First-principles data

DFT (r2SCAN) run on BaTeO₄ (barium tellurate) (#14), at 300 K finished: cubic anharmonicity of the forces at classical thermal amplitudes as a percentage of the harmonic term = 14, percentage share of four-phonon interactions in the scattering of heat-conducting phonons = 9, percentage contribution of tunneling to thermal conductivity = 8
DFT (r2SCAN) run on Al₃LaCaO₇ (#35), at 300 K finished: cubic anharmonicity of the forces at classical thermal amplitudes as a percentage of the harmonic term = 15, percentage share of four-phonon interactions in the scattering of heat-conducting phonons = 23, percentage contribution of tunneling to thermal conductivity = 34
DFT (r2SCAN) run on CaSi2O5 (P-1), at 600 K finished: cubic anharmonicity of the forces at classical thermal amplitudes as a percentage of the harmonic term = 17, percentage share of four-phonon interactions in the scattering of heat-conducting phonons = 9, percentage contribution of tunneling to thermal conductivity = 30
r2SCAN+rVV10 run on TlTbSe2 (R-3m), at 300 K finished: cubic anharmonicity of the forces at classical thermal amplitudes as a percentage of the harmonic term = 21, percentage share of four-phonon interactions in the scattering of heat-conducting phonons = 20, percentage contribution of tunneling to thermal conductivity = 4
r2SCAN+rVV10 run on Sr2HfS4 (Pbam), at 300 K finished: cubic anharmonicity of the forces at classical thermal amplitudes as a percentage of the harmonic term = 18, percentage share of four-phonon interactions in the scattering of heat-conducting phonons = 12, percentage contribution of tunneling to thermal conductivity = 8
DFT (r2SCAN) run on Ba3LaRhO6 (R-3c), at 300 K finished: cubic anharmonicity of the forces at classical thermal amplitudes as a percentage of the harmonic term = 16, percentage share of four-phonon interactions in the scattering of heat-conducting phonons = 4, percentage contribution of tunneling to thermal conductivity = 9
r2SCAN+rVV10 run on BiMg₂SrSb (#156), at 300 K finished: cubic anharmonicity of the forces at classical thermal amplitudes as a percentage of the harmonic term = 20, percentage share of four-phonon interactions in the scattering of heat-conducting phonons = 10, percentage contribution of tunneling to thermal conductivity = 1
DFT (r2SCAN) run on MnZn₃Se₄ (#215), at 600 K finished: cubic anharmonicity of the forces at classical thermal amplitudes as a percentage of the harmonic term = 29, percentage share of four-phonon interactions in the scattering of heat-conducting phonons = 16, percentage contribution of tunneling to thermal conductivity = 6
r2SCAN+rVV10 run on Nd₂TeS₂ (#164), at 600 K finished: cubic anharmonicity of the forces at classical thermal amplitudes as a percentage of the harmonic term = 27, percentage share of four-phonon interactions in the scattering of heat-conducting phonons = 17, percentage contribution of tunneling to thermal conductivity = 5
r2SCAN+U run on CrCa₂SbO₆ (#14), at 300 K finished: cubic anharmonicity of the forces at classical thermal amplitudes as a percentage of the harmonic term = 15, percentage share of four-phonon interactions in the scattering of heat-conducting phonons = 8, percentage contribution of tunneling to thermal conductivity = 6
DFT (r2SCAN) run on Sn₂CaSrO₆ (#26), at 300 K finished: cubic anharmonicity of the forces at classical thermal amplitudes as a percentage of the harmonic term = 15, percentage share of four-phonon interactions in the scattering of heat-conducting phonons = 9, percentage contribution of tunneling to thermal conductivity = 11
DFT (r2SCAN) run on RhNbO4 (P2/c), at 300 K finished: cubic anharmonicity of the forces at classical thermal amplitudes as a percentage of the harmonic term = 14, percentage share of four-phonon interactions in the scattering of heat-conducting phonons = 5, percentage contribution of tunneling to thermal conductivity = 3
r2SCAN+rVV10 run on Sr₄As₂Te (#227), at 300 K finished: cubic anharmonicity of the forces at classical thermal amplitudes as a percentage of the harmonic term = 22, percentage share of four-phonon interactions in the scattering of heat-conducting phonons = 6, percentage contribution of tunneling to thermal conductivity = 8
DFT (r2SCAN) run on La₂CaS₂F₄ (#139), at 300 K finished: cubic anharmonicity of the forces at classical thermal amplitudes as a percentage of the harmonic term = 16, percentage share of four-phonon interactions in the scattering of heat-conducting phonons = 7, percentage contribution of tunneling to thermal conductivity = 8
DFT (r2SCAN) run on PuLi₈O₆ (#148), at 300 K finished: cubic anharmonicity of the forces at classical thermal amplitudes as a percentage of the harmonic term = 18, percentage share of four-phonon interactions in the scattering of heat-conducting phonons = 8, percentage contribution of tunneling to thermal conductivity = 22
DFT (r2SCAN) run on MgSnF₆ (magnesium hexafluorostannate) (#148), at 600 K finished: cubic anharmonicity of the forces at classical thermal amplitudes as a percentage of the harmonic term = 27, percentage share of four-phonon interactions in the scattering of heat-conducting phonons = 21, percentage contribution of tunneling to thermal conductivity = 16
r2SCAN+rVV10 run on ZnHgMg₂Se₄ (#121), at 300 K finished: cubic anharmonicity of the forces at classical thermal amplitudes as a percentage of the harmonic term = 23, percentage share of four-phonon interactions in the scattering of heat-conducting phonons = 28, percentage contribution of tunneling to thermal conductivity = 4
DFT (r2SCAN) run on spinel zinc aluminum sulfide, at 300 K finished: cubic anharmonicity of the forces at classical thermal amplitudes as a percentage of the harmonic term = 16, percentage share of four-phonon interactions in the scattering of heat-conducting phonons = 4, percentage contribution of tunneling to thermal conductivity = 5
DFT (r2SCAN) run on Al₄GaP₅ (#44), at 300 K finished: cubic anharmonicity of the forces at classical thermal amplitudes as a percentage of the harmonic term = 16, percentage share of four-phonon interactions in the scattering of heat-conducting phonons = 6, percentage contribution of tunneling to thermal conductivity = 1
DFT (r2SCAN) run on Sr₃Li₄Ge₂N₆ (#12), at 600 K finished: cubic anharmonicity of the forces at classical thermal amplitudes as a percentage of the harmonic term = 25, percentage share of four-phonon interactions in the scattering of heat-conducting phonons = 18, percentage contribution of tunneling to thermal conductivity = 36
r2SCAN+U run on CoMgO₂ (#11), at 600 K finished: cubic anharmonicity of the forces at classical thermal amplitudes as a percentage of the harmonic term = 22, percentage share of four-phonon interactions in the scattering of heat-conducting phonons = 10
r2SCAN+rVV10 run on I-copper tungsten selenide, at 600 K finished: cubic anharmonicity of the forces at classical thermal amplitudes as a percentage of the harmonic term = 25, percentage share of four-phonon interactions in the scattering of heat-conducting phonons = 19, percentage contribution of tunneling to thermal conductivity = 5
DFT (r2SCAN) run on CeLi₂P₂ (#164), at 600 K finished: cubic anharmonicity of the forces at classical thermal amplitudes as a percentage of the harmonic term = 26, percentage share of four-phonon interactions in the scattering of heat-conducting phonons = 9, percentage contribution of tunneling to thermal conductivity = 3
r2SCAN+rVV10 run on HgInPSe (R3m), at 300 K finished: cubic anharmonicity of the forces at classical thermal amplitudes as a percentage of the harmonic term = 21, percentage share of four-phonon interactions in the scattering of heat-conducting phonons = 35, percentage contribution of tunneling to thermal conductivity = 3
r2SCAN+rVV10 run on h-boron nitride, at 600 K finished: cubic anharmonicity of the forces at classical thermal amplitudes as a percentage of the harmonic term = 13, percentage share of four-phonon interactions in the scattering of heat-conducting phonons = 15, percentage contribution of tunneling to thermal conductivity = 0.00
r2SCAN+U run on Mn₄Y₃CaO₁₂ (#6), at 300 K finished: cubic anharmonicity of the forces at classical thermal amplitudes as a percentage of the harmonic term = 15, percentage share of four-phonon interactions in the scattering of heat-conducting phonons = 4, percentage contribution of tunneling to thermal conductivity = 16
DFT (r2SCAN) run on SrCuSbOSe2 (P21/m), at 300 K finished: cubic anharmonicity of the forces at classical thermal amplitudes as a percentage of the harmonic term = 22, percentage share of four-phonon interactions in the scattering of heat-conducting phonons = 16, percentage contribution of tunneling to thermal conductivity = 21
DFT (r2SCAN) run on Hf2ZrNi4Bi2Sb2 (I-42m), at 300 K finished: cubic anharmonicity of the forces at classical thermal amplitudes as a percentage of the harmonic term = 14, percentage share of four-phonon interactions in the scattering of heat-conducting phonons = 3, percentage contribution of tunneling to thermal conductivity = 2
DFT (r2SCAN) run on Mg₃SrSi₂ (#12), at 600 K finished: cubic anharmonicity of the forces at classical thermal amplitudes as a percentage of the harmonic term = 29, percentage share of four-phonon interactions in the scattering of heat-conducting phonons = 9, percentage contribution of tunneling to thermal conductivity = 27
DFT (r2SCAN) run on BiMgCa₂N (#123), at 300 K finished: cubic anharmonicity of the forces at classical thermal amplitudes as a percentage of the harmonic term = 15, percentage share of four-phonon interactions in the scattering of heat-conducting phonons = 13, percentage contribution of tunneling to thermal conductivity = 4
DFT (r2SCAN) run on CoSr₃ON₂ (#123), at 600 K finished: cubic anharmonicity of the forces at classical thermal amplitudes as a percentage of the harmonic term = 28, percentage share of four-phonon interactions in the scattering of heat-conducting phonons = 19, percentage contribution of tunneling to thermal conductivity = 12
DFT (r2SCAN) run on Nd₃Si₂S₈I (#15), at 600 K finished: cubic anharmonicity of the forces at classical thermal amplitudes as a percentage of the harmonic term = 22, percentage share of four-phonon interactions in the scattering of heat-conducting phonons = 19, percentage contribution of tunneling to thermal conductivity = 42